Formula; Symmetry; Case; Functional; Remark; Result
hydroxylated (001) surface of anatase TiO2 with 4.7 terminal OH groups per nm²; -; "surface Ti atom (bonded to 5 O, and to O of the adsorbate; 1.5 Å below the adsorbate-free surface's top heavy atom) beside the adsorbed product of the step O-H* + MoO2Cl2 → O-MoO2Cl* + HCl, adsorbed at an areal density of 0.78/nm²"; PBEsol ΔSCF on r²SCAN+rVV10 geometries; "its lab check passed, but had no case like this; the real surface's full reconstruction is left out; the product may have lower forms; less sure for a transition metal in a compound"; core-level Ti 2p3/2 binding-energy shift (relative to the substrate's own line) 0.03 eV
pristine (10-10) face of GaN; -; ordered monolayer of the thiol C4H10S (R-SH → RS* + H*, R = butyl, H* on a surface anion); BEEF-vdW on rev-vdW-DF2 geometries; "not checked against measurements; a small difference, which magnifies errors"; "reaction energy per added molecule (on going from 2.43 to 3.04 per nm², negative if favourable) -2.5 eV; reaction energy per added molecule (on going from 3.04 to 4.06 per nm², negative if favourable) -2.7 eV"
amorphous phase of In-Ga-Zn-O with 1:1:2 cation stoichiometry; -; "Ga atom (bonded to 4 O; 3.61 Å from the defect) at an O vacancy (charge 0; the missing O was bonded to 1 In and 2 Zn; nearest metals Zn at 1.9 Å, Zn at 2.0 Å, Ga at 2.7 Å, In at 2.7 Å and Zn at 3.5 Å)"; r2SCAN; "not checked against measurements; a learned potential made the glass; with the core hole its sign may differ"; "initial-state Ga 1s binding-energy shift (relative to its element's mean in the defect-free film) -0.20 eV; initial-state Ga 1s binding-energy shift (relative to the same atom without the defect) -0.19 eV"
the gas-phase abstraction Cu(P(CH3)3)(acac) + H → Cu(CH3C(O)CHC(CH2)O)(P(CH3)3) + H2; -; acac: acetylacetonate; PW6B95-D3(BJ)//ωB97X-D3(BJ); the same calculation in ωB97M-V missed its lab check on activation energies; activation enthalpy at 298 K (from separated reactants, doublet path) 17.6 kJ/mol
amorphous Si2N2O with 1.7 NH2, 3.4 OH and 3.4 NH per nm²; -; etch step (*NH)2(*O)Si(OH) + HCl(g) → (*NH)2SiCl(OH) + *OH (HCl breaking the Si-O back bond), at the Si that starts bonded to O at 1.62, O at 1.66, N at 1.70 and N at 1.73 Å, whose 1.66 Å bond breaks, 1.18 nm² cell; transition-state theory on rev-vdW-DF2//r²SCAN+rVV10; "r2SCAN+rVV10 missed its lab check on barriers; a higher saddle may lie on the way; its edge-sharing tetrahedra may be unusually reactive; one patch of a glass that a learned potential made; one site of one small amorphous model; the saddle covers only a later part of the step; the surface is metastable, as it has a lower form"; "log10 of the rate of crossing the barrier in s⁻¹ (from the gas at 1 Torr, per free site, 250 °C) -7.5; log10 of the rate of crossing the barrier in s⁻¹ (from the gas at 1 Torr, per free site, 600 °C) -3.3"
(100)-oriented β-ZrF4 surface; -; ligand transfer F* + Al(C2H5)3 → C2H5* + AlF(C2H5)2, which hands C2H5 to a top Zr atom (originally bonded to 6 F), in-plane supercell area: 1.54 nm2; ωB97M-V//r²SCAN+rVV10; "r2SCAN+rVV10 missed its lab check on barriers; a higher saddle may lie on the way; a lower path may exist"; "activation barrier (from the adsorbed state) 0.06 eV; transition-state energy (relative to the separated reactants) -0.89 eV; reverse barrier (from the adsorbed products) 0.99 eV"
a-Ga-Zn-O (cation ratio Ga:Zn = 1:5); -; O atom (neighbours Zn at 1.96 Å (which has 4 O), Zn at 1.96 Å (4 O), Zn at 2.01 Å (4 O), Zn at 2.02 Å (4 O)), no defects, quench #7, broadening = 1 eV, energy calibrated to expt. ZnO peak; r²SCAN with a full core hole; "not checked against measurements; a learned potential made the glass"; "peak cross-section of the O K-edge absorption (1st of 3 peaks) 0.89 Mb; peak cross-section of the O K-edge absorption (2nd of 3 peaks) 0.89 Mb; peak cross-section of the O K-edge absorption (3rd of 3 peaks) 0.49 Mb"
the reaction CH3OH* → CH2OH* + H* on Ir(211) precovered with 1.6 (EtCp) per nm²; -; 1.82 nm² cell; r²SCAN+rVV10//rev-vdW-DF2; "the same calculation in rev-vdW-DF2 missed its lab check on clean surfaces' barriers; the barrier may be too high, as the path starts above the reactants' lowest state; any barrier to entering the layer is left out"; energy of the transition state relative to the gas-phase reactant -0.48 eV
cubic elemental silver (Ag); Fm-3m; He in an interstitial site at the intrinsic (111) stacking fault, with respect to its lowest-energy site in the bulk; RPBE on rescaled r²SCAN geometries (VASP); not checked against measurements; site energy (0.0 Å from the fault's middle, beside 6 Ag) -0.035 eV
zinc-blende GaP; F-43m; N on P's site next to a vacancy of Ga, charge -2, spin 1/2, about C1 symmetry, nucleus: Ga with 4 P at 2.34 to 2.38 Å, 2.34 Å from the atom with the most spin; HSE06; the isotropic part lacks core polarization; "principal ⁶⁹Ga hyperfine value (smallest in size) -38.9 MHz; principal ⁶⁹Ga hyperfine value (middle in size) -42.5 MHz; principal ⁶⁹Ga hyperfine value (largest in size) -44.7 MHz"
amorphous phase of In-Ga-Zn-O with 3:2:1 cation stoichiometry; -; "Ga atom (bonded to 4 O; 3.90 Å from the defect) at interstitial H (charge -1; as H on metal; nearest metals In at 1.8 Å, In at 2.2 Å, Zn at 2.8 Å, In at 3.2 Å and Ga at 3.4 Å)"; LAK on r²SCAN geometries; "such values missed their lab check; a learned potential made the glass; usually not the lowest form at this charge"; quadrupole coupling C_Q of ⁷¹Ga 7.5 MHz
monoclinic HfO2; P21/c; N on O's site next to Ta on Hf's site, on the O site with 3 Hf neighbours at a mean 2.08 Å, net spin 1 μB at charge +3 and 0 μB at charge +2, in a metastable form at charge +2; r2SCAN; "one charge is never the lowest (negative U); the pair isn't bound at some charges; the host also self-traps holes; such barriers missed their lab check, and real ones can be far lower"; "classical capture barrier from the configuration-coordinate curves (hole capture at charge +2) 0.01 eV; Marcus capture barrier (hole capture at charge +2) 0.01 eV"